r2SCAN on HSE06 geometries run on monoclinic InGaZnO4 (P2/m, monoclinic), N dopant on an O site next to a N dopant on an O site, Ga and Zn ordered in rows, charge -1, spin 1/2, on the O site with 2 Ga and 2 Zn at a mean 2.03 Å and the O site with 2 Ga and 2 Zn at a mean 2.03 Å, about C1 symmetry, nucleus: N with 2 Ga at 1.91 to 1.94 Å and 1 Zn at 1.98 Å, part of the defect and with the most spin (remark: in a test radical the isotropic part was over 25% off the all-electron value) finished: isotropic part of the nitrogen-14 hyperfine tensor = 57.5 MHz, nitrogen-14 anisotropic hyperfine parameter (A∥ − a)/2 = 38.0 MHz
r2SCAN+rVV10 run on CoF2(110), reaction Co(acac)* + F* + Hacac(g) → Co(acac)2* + HF(g) at a top Co atom (originally bonded to 5 F), 1.25 nm² supercell (remark: not checked against measurements; crowded by its periodic images) finished: ligand uptake energy (negative = exothermic) = 0.30 eV
DFT-PBEsol run on anatase polymorph of TiO2 with 3 P and 1 Li incorporated substitutionally at Ti sites for every 16 formula units, most stable configuration found, fully relaxed cell, P1 symmetry (remark: not checked against measurements) finished: theoretical band gap = 2.56 eV
RPBE on r2SCAN geometries run on tetragonal Mo2N (I41/amd, tetragonal), Ca dopant on a Mo site (remark: not checked against measurements; the host's order may not be its lowest; the perfect host can distort, which makes this less sure; may not be converged with the cell's size) finished: dissolution energy of Ca with elemental bulk Ca and Mo as reference states = -0.28 eV
r2SCAN+rVV10 run on hydroxylated m-HfO2(001) surface at a bridging OH coverage of 7.6 nm⁻², band of the skeletal bend at Hf bonded to six O (mixed with the skeletal bend at Mo bonded to Cl and five O; Mo-O stretch of O bonded to two Hf and Mo; one mode per cell) at the reacting site after the step O-H* + MoO2Cl2 → O-MoO2Cl* + HCl, 1.1 nm² surface cell (remark: the product may have lower forms; less sure, as it couples to atoms that were held) finished: weight of the assigned motion in the band = 17 %
r2SCAN+rVV10 run on hydroxylated α-Al2O3(0001) (15.3 bridging OH/nm²), band of the rock of CH3 bonded to Si (the 2nd highest in wavenumber of 3 such; 2 modes per cell) at the reacting site before the step O-SiMe3* + ZnEt2 → O-ZnEt* + SiMe3Et (earlier: SiMe3(NMe2) binds at O-H and loses NMe2 as HNMe2), 1.4 nm² surface cell (remark: such values missed their lab check in r2SCAN+rVV10) finished: position of the band's lowest-lying mode in the harmonic approximation = 755 cm-1, maximum harmonic wavenumber among the band's modes = 761 cm-1
PBEsol on HSE06 geometries run on AlN, Ti dopant on an Al site next to a C dopant on a N site, charge +1, spin 1/2, about C3v symmetry, nucleus: Al with 4 N at 1.89 to 1.90 Å, 4.32 Å from the atom with the most spin, mean of 6 alike finished: atomic spin population (Voronoi partitioning) = 0.002 electrons
HISS run on interstitial carbon near the 4H-SiC(0001)/Al2O3 interface, 0.7 Å into the amorphous Al2O3 from interface 1, the Si face, (0001), of 4H-SiC against Al2O3, bonded to 1 C + 3 Si at charge +2, bonded to 4 Si at charge -2, Fermi level at the VBM of 4H-SiC, against graphite (remark: one site in one model; includes a wider rearrangement of the stack; its depth differs with its charge; not checked against measurements) finished: formation energy of the +2 charge state = 0.41 eV, formation energy of the +1 charge state = 3.54 eV
HSE06 on r2SCAN geometries run on amorphous In-Ga-Zn-O (In:Ga:Zn = 4:1:1), O atom (bonded to 3 In; 3.11 Å from the defect) at an O vacancy holding one H (charge +1; as H on metal; the missing O was bonded to 4 In; nearest metals In at 2.1 Å, In at 2.2 Å, In at 2.3 Å, In at 2.8 Å and In at 3.8 Å) (remark: such values missed their lab check; a learned potential made the glass) finished: nuclear quadrupole coupling constant C_Q of ¹⁷O = 4.79 MHz
r2SCAN + one-dimensional multiphonon theory with HSE06 coupling run on tetragonal ZrSiO4 (I41/amd, tetragonal), Zr vacancy, total magnetic moment 0 μB for q = -2 and 1 μB for q = -3 (remark: a lower electronic state was found; one charge is never the lowest (negative U); the carrier changes its orbital on the way; one vibration describes it poorly; from an extrapolated curve; near or past the s-wave limit, so it only shows fast capture; such values missed their lab check badly, and real capture can be far faster) finished: hole-capture cross section of the -3 charge state at 300 K, direct multiphonon process = 2.2e-12 cm²
HSE06-D3(BJ)//r2SCAN+rVV10 with a ωB97M-V cluster correction run on α-cristobalite SiO2(101) surface with 4.9 single silanols/nm², etch step (*O)2SiF2 + HCl(g) + NH3(g) → (*O)SiClF2 + *OH + NH3(g) (HCl breaking the Si-O back bond, with NH3 as the proton's relay; once the site has reacted with 1 HF), cell area 1.63 nm² (remark: not checked against measurements) finished: overall reaction energy (isolated reactants to isolated products) = 0.22 eV, energy of the adsorbed products relative to the separated reactants = -0.45 eV
HSE06 on r2SCAN geometries run on a-Ga-Zn-O (cation ratio Ga:Zn = 1:5), O atom (bonded to 1 Ga and 3 Zn; to 1 Ga and 2 Zn without the defect; 2.50 Å from the defect) at an O vacancy holding two H (charge +2; as one H on metal and a hydroxyl; the missing O was bonded to 1 Ga and 3 Zn; nearest metals Ga at 1.7 Å, Zn at 2.1 Å, Zn at 2.1 Å, Zn at 2.3 Å and Zn at 3.4 Å) (remark: such values missed their lab check; a learned potential made the glass) finished: nuclear quadrupole coupling constant C_Q of ¹⁷O = -3.49 MHz
rev-vdW-DF2 run on reaction Ru(dmbd)(CO)3* → Ru(dmbd)(CO)2* + CO* on Al-terminated RuAl(100) precovered with 4.3 C2H5 per nm², 1.61 nm² cell, dmbd: 2,3-dimethylbutadiene (remark: this method missed its lab check on clean surfaces' barriers; the saddle has no imaginary mode on a rigid slab; it binds differently on the clean surface) finished: transition-state energy relative to that on the clean surface, both referenced to the gas phase = 1.10 eV
DD-r2SCAN run on 4H-SiC, Si vacancy next to a B dopant on a C site, at the h site of Si and the k site of C, spin moment 0 μB in charge state +3 and 1 μB in charge state +2 (remark: it has rearranged away from the named sites; the spin is unsure; may be a broken-symmetry spin state; one charge is never the lowest (negative U)) finished: configuration coordinate displacement ΔQ for the +3/+2 transition = 0.92 amu^½ Å, maximum atomic displacement between charge states +3 and +2 = 0.13 angstrom
r2SCAN+rVV10//rev-vdW-DF2 run on Ir(cyclo[C(CH2)CHCHCHCH])* → Ir* + cyclo[C(CH2)CHCHCHCH]* on the Ir(211) surface bearing 3.7 O per nm², supercell area of 1.09 nm² (remark: the same calculation in rev-vdW-DF2 missed its lab check on clean surfaces' barriers; the barrier may be far too high, as the path may not begin at the reactant's lowest pose; the layer rearranges into a higher form than its reference, and a lower one may exist; DFT didn't follow the whole path) finished: ETS − EIS, with the adsorbed reactant as initial state = 1.80 eV, Ea,rev (from separately adsorbed products) = 1.45 eV
r2SCAN+rVV10 run on ZrO2 with the monoclinic P21/c structure and dual cation substitution by Al (6.25%) and Ta (6.25%), epitaxially strained to the (001) plane of the polar phase at -2% biaxial strain, in its own lowest-energy orientation, single Zr28Al2Ta2O64 SQS (remark: not checked against measurements) finished: relative energy with respect to the ferroelectric Pca2_1 film = -29.8 meV per formula unit
DFT-r2SCAN run on amorphous In-Ga-Zn-O (In:Ga:Zn = 10:1:1), O atom (bonded to 1 In, 1 Ga and 1 Zn; 1.82 Å from the defect) at an O vacancy (charge +2; the missing O was bonded to 3 In and 1 Ga; nearest metals Ga at 2.0 Å, In at 2.3 Å, In at 2.4 Å, In at 2.9 Å and In at 3.5 Å) (remark: not checked against measurements; a learned potential made the glass; includes a lasting rearrangement of the glass; without the cell's charged background, about 0.2 eV higher per unit of positive charge; with the core hole its sign may differ) finished: initial-state O 1s core-level shift (CLS) from the mean O binding energy in the defect-free film = 0.29 eV, initial-state contribution to the O 1s binding energy shift, referenced to the same atom with no defect present = 0.14 eV
DFT-r2SCAN run on MgO, V(Mg)-mediated Li(Mg) diffusion, path: the lowest for long-range travel, charge -3 (remark: the pair may not be bound; a rival form or path lies close; not checked against measurements) finished: activation volume for migration (positive when the barrier increases with pressure) = 5.7 Å³, minimum ∂Em/∂ε_biax over orientations, (001) plane, tensile strain positive = -97 meV/%, strain derivative of the migration barrier for biaxial strain in the (001) plane (tensile positive), maximum over orientations = -73 meV/%, smallest signed change in migration barrier per unit tensile strain over all orientations, uniaxial stress along [110] = -116 meV/%, maximum strain derivative of the migration barrier over orientations, uniaxial stress along [110] (tensile strain positive) = 24 meV/%
HSE06 on r2SCAN geometries run on amorphous In-Zn oxide (In:Zn = 1:2), O atom (bonded to 2 In and 2 Zn; 3.11 Å from the defect) at an O vacancy holding one H (charge -1; as H on metal; the missing O was bonded to 4 Zn; nearest metals Zn at 1.6 Å, Zn at 1.6 Å, Zn at 1.8 Å, Zn at 2.1 Å and Zn at 3.3 Å) (remark: such values missed their lab check; a learned potential made the glass; it may ionize in a larger cell; metals trap two of the electrons, and in HSE06 such forms are almost never as stable as charge +1) finished: nuclear quadrupole coupling constant C_Q of ¹⁷O = -2.20 MHz
DD-PBE0 on r2SCAN geometries run on Rh_i in amorphous GeSe2, mean over the most stable site of each cell (remark: not checked against measurements; a learned potential made the glass; the guest binds to a flaw of the glass in some cells; an electronic state is unsure) finished: trap level Et − Ev (+/0) = 1.04 eV, trap level Et − Ev (0/-) = 1.17 eV
DFT-r2SCAN run on wurtzite AlN with Si on 8.33% of the cation sites and C on 8.33% of the anion sites, no applied stress, one quasirandom Al44Si4C4N44 supercell, lowest-energy route found for polarity inversion of 48 f.u., path unconstrained (remark: not checked against measurements) finished: switching barrier Eb = 93.4 meV per formula unit
DFT-r2SCAN run on GaAs, As vacancy next to a Sn dopant on a Ga site, total magnetic moment 0 μB for q = 0 and 1 μB for q = -1 (remark: the same atoms are lower as another defect; such values missed their lab check) finished: E_rel (q = 0, from the q = -1 geometry) = 0.26 eV, Huang–Rhys factor S for relaxation in charge state 0 from the geometry of charge state -1 = 24, effective vibrational energy ħΩ of the charge 0 state along the 0/-1 configuration coordinate = 10 meV, E_rel (q = -1, from the q = 0 geometry) = 0.45 eV, Huang–Rhys factor S for relaxation in charge state -1 from the geometry of charge state 0 = 37, effective vibrational energy ħΩ of the charge -1 state along the 0/-1 configuration coordinate = 12 meV
harmonic transition-state theory on r2SCAN+rVV10//rev-vdW-DF2 run on reaction Si2H6* → 2 SiH3* on Si-terminated C54-TiSi2(111) precovered with 1.7 C6H6 per nm², supercell area of 1.82 nm² (remark: the same calculation in rev-vdW-DF2 missed its lab check on clean surfaces' barriers; the saddle is mainly another motion than the bond's breaking; further bonds break past the saddle) finished: log10 of the reverse rate coefficient in s⁻¹ per surface site at 300 °C, for unit coverages of the reacting species = 9.3, log10 of the reactive sticking probability at 300 °C, assuming no blocking by the layer = 0.0
LAK on r2SCAN geometries run on a-In-Ga-O (cation ratio In:Ga = 1:1), Ga atom (bonded to 4 O; 3.04 Å from the defect) at an O vacancy holding two H (charge 0; as two H on metals; the missing O was bonded to 3 In and 1 Ga; nearest metals In at 1.9 Å, In at 2.1 Å, Ga at 2.4 Å, In at 2.5 Å and In at 3.9 Å) (remark: such values missed their lab check; a learned potential made the glass) finished: ⁷¹Ga quadrupole coupling C_Q (eQV_zz/h) = -27.7 MHz